DFT results

optB88-vdW gives Ag10CuPd7 (space group No. 8) (middle one of the dopant pairs) (remark: doubtful: it includes the strain energy of another functional's geometry) an energy change ΔE on forming the pair from isolated defects of 0.071 eV.
DFT (PBEsol) gives FrLiSe2Zn (space group No. 119) a bulk elastic modulus of 29 GPa.
GW (G0W0 from HSE06) predicts that a neutral calcium self-interstitial in CaIn2O6Sn (space group No. 146) (30-atom simulation cell) has a computed E_gap (HOMO-LUMO) of 1.694 eV.
DFT (PBEsol) predicts that the (11-20) Al2BGaP4 surface (space group No. 156) (film thickness 3.7 Å) has an electron affinity of 4.01 eV.
DFT (LDA) predicts that Cu substituting for Ca in Li2CaMgCl6 (space group R3) (1 in 4) (remark: doubtful: it includes the strain energy of another functional's geometry) has a substitutional energy of 6.80 eV.
SCAN+rVV10 gives the (010) CdRaSb2Sr surface (space group No. 36) (film thickness 9.4 Å) (remark: doubtful: it includes the strain energy of another functional's geometry) a specific surface energy of 0.61 J m-2.
DFT (LDA) predicts that a substitutional selenium impurity at the antimony site (site 1 of 3) in As2In7P2Sb3 (space group No. 1) (on 1 of 6 sublattice sites) has a computed E_gap (HOMO-LUMO) of 0.000 eV.
DFT (r2SCAN) gives the (101) ordered IrIn0.2Ga0.8 surface (space group No. 123) (film thickness 11.8 Å) (remark: doubtful) an average DOS within approximately ±0.2 eV of the Fermi level of 0.375 states/eV per atom.
r²SCAN+rVV10+SOC predicts that LaPdSi (space group No. 194) has a formation energy of -0.97 eV atom⁻¹.
PET-OMAD-S (machine-learned potential) predicts that CdHgSeTe (space group No. 8) has a formation energy of -0.30 eV atom⁻¹.
DFT (LDA) predicts that the (110) surface of CaBiO2I (space group Cmcm) (10.5 Å film) has a VBM depth below vacuum of 5.65 eV.
PET-OMat-S (machine-learned potential) predicts that IrRh3Ta12 (space group No. 202) has a formation energy of -0.37 eV atom⁻¹.
DFT (r2SCAN) predicts that Cu4In4S7Se (space group No. 44) has a cell volume per atom of 21.6 Å³/atom.
DFT (PBEsol) gives a neutral yttrium vacancy in Ca5Mg4Y (space group No. 123) (40-atom simulation cell) an average DOS within approximately ±0.4 eV of the Fermi level of 1.046 states/eV per atom.
BEEF-vdW gives the (10-10) surface of Sc6Zr2Ag (space group P-62m) (21.8 Å film) an average DOS within approximately ±0.2 eV of the Fermi level of 1.417 states/eV per atom.
DFT (r2SCAN) gives the (110) surface of Rh8In (space group I4/mmm) (11.5 Å film) an average nearest-neighbour interatomic distance of 2.645 Å, a slab thickness between the outermost nuclei of 9.614 Å and a shortest interatomic distance of 2.609 Å.
DFT (PBEsol) predicts that the (010) Ag5Se6Sn surface (space group No. 12) (film thickness 11.6 Å) has a vacuum work function of 4.87 eV.
hybrid DFT (HSE06) gives a neutral oxygen vacancy (site 2 of 4) in HfO6Pb2Ti (space group No. 8) (30-atom supercell, elemental reference states) (remark: doubtful: it includes the strain energy of another functional's geometry) a formation energy of 5.32 eV.
DFT (r2SCAN) gives Se substituting for Te (site 1 of 2) in SrCa5Te6 (space group C2/m) (1 in 18) a substitutional energy of -0.59 eV.
r²SCAN+rVV10 gives the (100) HfMg2O4 surface (space group No. 12) (film thickness 10.6 Å) an electron affinity of 2.06 eV.
HISS gives Pd4Si (space group No. 125) a computed bandgap of 0.00 eV.
hybrid DFT (HSE06) predicts that Ge4LaNi2Y (space group No. 38) (remark: doubtful: it includes the strain energy of another functional's geometry) has a formation energy of -0.81 eV atom⁻¹.
PET-OMat-S (machine-learned potential) gives a neutral Sc vacancy (site 2 of 3) in YSc6InN8 (space group P4/mmm) (32-atom cell, from the pure elements) a formation energy of 8.98 eV.
DFT (PBEsol) gives Fe2GeSc2Si3Zr2 (space group No. 8) an average DOS within approximately ±0.4 eV of the Fermi level of 0.699 states/eV per atom and a mixing energy relative to ScZrFeGe2 and ScZrFeSi2 in the C2/m structure of 16.56 meV per atom.
hybrid DFT (HSE06) gives the (100) surface of LaZnAs2 (space group P4/nmm) (4.1 Å film) (remark: doubtful) an average DOS within approximately ±0.2 eV of the Fermi level of 0.397 states/eV per atom.
DFT (r2SCAN) gives a substitutional lead impurity at the germanium site in CGeMn3 (space group No. 166) (on 1 of 7 sublattice sites) an average DOS within approximately ±0.4 eV of the Fermi level of 0.498 states/eV per atom, a spin polarization near the Fermi level of -44.09 %, a net spin magnetisation per cell of 74.36 μB and a largest local spin magnetic moment μ_spin of 3.365 μB.
OFR2 gives GeNSr2Zn (space group No. 11) (remark: doubtful: it includes the strain energy of another functional's geometry) a formation energy of -0.64 eV atom⁻¹.
hybrid DFT (HSE06) predicts that the (0001) BLa2Pd6 surface (space group No. 164) (film thickness 21.2 Å) (remark: doubtful: it includes the strain energy of another functional's geometry) has a specific surface energy of 0.90 J m-2.
MACE-MPA-0 (machine-learned potential) predicts that neutral antisite indium on the silicon sublattice in As4CdIn2Si (space group No. 121) (32-atom supercell, elemental reference states) has a formation energy of 0.22 eV.
DFT (r2SCAN) gives the (110) AgAlBaH6 surface (space group No. 216) (film thickness 10.8 Å) a VBM depth below vacuum of 4.63 eV.
DFT (PBEsol) gives RhCo2 (space group P4/nmm) a polycrystalline transverse sound velocity of 3.419 km/s and an elastic-constant Debye temperature TD of 501.9 K.
DFT (r2SCAN) gives a substitutional lead impurity at the calcium site in Ca2Ga2O5 (space group No. 46) (on 1 of 8 sublattice sites) a substitutional energy of 4.86 eV.